{"compound": "orthorhombic PtNiSi2", "space_group": "Pmc21", "method": "PET-OMat-S (machine-learned potential)", "volume per atom [A^3/atom]": 13.7}
{"compound": "rhombohedral InSc2AlO6", "space_group": "R3", "method": "r2SCAN", "remark": "doubtful: it includes the strain energy of another functional's geometry", "formation energy from the elements [eV atom⁻¹]": -3.14}
{"compound": "monoclinic HfPtS4", "space_group": "P2/m", "system": "two-dimensional crystal, 3 layers", "method": "PBE+D3(BJ)", "remark": "doubtful: the cells may differ in a second way, such as a distortion that only some of them made, so their differences needn't come from the stated change", "CBM depth below vacuum [eV]": 5.18}
{"compound": "tetragonal LaAuSb2", "space_group": "P4/nmm", "system": "(100) slab, 8.8 Å film", "method": "LDA", "surface energy γ [J m⁻²]": 0.95}